Zn3Hg3S3TeSe2 (space group P31m)
functional: PBEsol
remark: doubtful: the gap is so narrow that the bands may be inverted
hole mass (harmonic mean over directions): 0.084 m_e

CaSnF6 (space group R-3), on the lattice of CdSnF6
functional: revPBE
remark: doubtful
hole mass (harmonic mean over directions): 9.033 m_e

Y2PF3 (space group Cmmm), pressure: 6 GPa
functional: GLLB-SC
hole mass (harmonic mean over directions): 2.453 m_e

Mo4S3Se5 (space group Pm), -1% uniaxial deformation along [100]
functional: PBE+D3(BJ)
hole mass (harmonic mean over directions): 0.898 m_e
energy relative to the unstrained cell: 1.199 meV/atom
uniaxial stress, positive in tension: -1.930 GPa

cesium hexafluorostannate(IV) (Cs2SnF6) (space group Fm-3m), pressure: 5 GPa
functional: PBEsol
hole mass (harmonic mean over directions): 3.141 m_e

Zn3S2Se (space group P3m1), +4.5% biaxial strain in the (0001) plane, other dimensions held
functional: GLLB-SC
hole mass (harmonic mean over directions): 0.436 m_e

NaLiSe (space group F-43m), -2.25% biaxial strain in the (001) plane
functional: GLLB-SC
hole mass (harmonic mean over directions): 0.881 m_e

NaTa3O8 (space group Pmmn), -1.2% uniaxial deformation along [010]
functional: PBEsol
remark: doubtful
hole mass (harmonic mean over directions): 2.566 m_e

boric oxide (B2O3) (space group R-3c), (0001) in-plane biaxial strain of +3%
functional: rev-vdW-DF2
remark: doubtful
hole mass (harmonic mean over directions): 2.084 m_e

rock-salt calcium monoselenide (space group Fm-3m), pressure: 0.5 GPa
functional: r²SCAN+D4
hole mass (harmonic mean over directions): 0.425 m_e

BaPbHf2O6 (space group P4/mmm), +2.25% biaxial strain in the (110) plane, other dimensions held
functional: PBEsol
remark: doubtful
hole mass (harmonic mean over directions): 1.570 m_e
energy relative to the unstrained cell: 16.80 meV/atom

Mg3CdSe2Te2 (space group Pmmm)
functional: r2SCAN
hole mass (harmonic mean over directions): 0.461 m_e

Pb3Zn3STe5 (space group P3m1)
functional: r2SCAN
hole mass (harmonic mean over directions): 0.381 m_e

BaPbHfZrO6 (space group Pmmm), +2% uniaxial deformation along [010]
functional: PBE
remark: doubtful
hole mass (harmonic mean over directions): 1.544 m_e

Zr2N2S (space group P-3m1)
functional: PBEsol
hole mass (harmonic mean over directions): 0.412 m_e

Mo2SeTe3 (space group P3m1), -1.5% biaxial strain in the (0001) plane
functional: PBE+D3(BJ)
hole mass (harmonic mean over directions): 2.600 m_e
energy relative to the unstrained cell: 5.950 meV/atom
mean in-plane stress, positive in tension: -2.741 GPa

Ag3NbS4 (space group P-43m)
functional: PBE
hole mass (harmonic mean over directions): 0.782 m_e
shear modulus (Hill average): 12.24 GPa
Young's modulus (Hill average): 31.30 GPa
elastic constant C11: 52.29 GPa
elastic constant C12: 9.29 GPa

sodium plumbite (Na2PbO2) (space group C2/c)
functional: SCAN
hole mass (harmonic mean over directions): 5.416 m_e

Na3NbSe4 (space group I-43m)
functional: r2SCAN
hole mass (harmonic mean over directions): 0.678 m_e
elastic constant C11: 40.34 GPa
elastic constant C12: 13.33 GPa
elastic constant C44: -0.90 GPa

delafossite CuRhO2 (space group R-3m)
functional: PBEsol
hole mass (harmonic mean over directions): 1.952 m_e

Mo2SeS3 (space group P3m1)
functional: GFN1-xTB (tight binding)
remark: doubtful: it relaxed to a cell whose proportions differ from the given one's by over 8%
hole mass (harmonic mean over directions): 1.216 m_e

BaAl2ZrO6 (space group P4/mmm)
functional: PBE
hole mass (harmonic mean over directions): 1.974 m_e

cubic rubidium manganese trifluoride
functional: PBEsol
remark: doubtful
hole mass (harmonic mean over directions): 2.913 m_e

titania (TiO2) (space group Pnma), +0.75% [100]/[010] shear strain
functional: r2SCAN
hole mass (harmonic mean over directions): 2.880 m_e
energy relative to the unstrained cell: 0.174 meV/atom
shear stress: 0.184 GPa
measured: unstrained TiO2 (anatase, I41/amd): hole mass = 0.8 m_e

strontium aluminum niobate (Sr2AlNbO6) (space group P4/mmm), (100) in-plane biaxial strain of -3%, no out-of-plane cell relaxation
functional: LDA
remark: doubtful
hole mass (harmonic mean over directions): 1.186 m_e

Sc2GaAlO6 (space group R3)
functional: r2SCAN
hole mass (harmonic mean over directions): 1.621 m_e

CsCl-type thallous bromide
functional: r2SCAN
hole mass (harmonic mean over directions): 0.406 m_e
measured: hole mass = 0.7 m_e (cubic, polaron)

Mg8Se2Te3S3 (space group Pm)
functional: PBE
remark: doubtful
hole mass (harmonic mean over directions): 0.607 m_e

Na3Ca2Cl7 (space group I4/mmm)
functional: mBJ
hole mass (harmonic mean over directions): 6.872 m_e

ScGe2SbTe5 (space group P3m1)
functional: LDA
remark: doubtful: the gap is so narrow that the bands may be inverted
hole mass (harmonic mean over directions): 0.075 m_e

Ga4AlBN6 (space group P3m1)
functional: PBEsol
hole mass (harmonic mean over directions): 0.601 m_e

HfSn3O8 (space group C222), -0.75% biaxial strain in the (001) plane
functional: PBEsol
remark: doubtful
hole mass (harmonic mean over directions): 2.827 m_e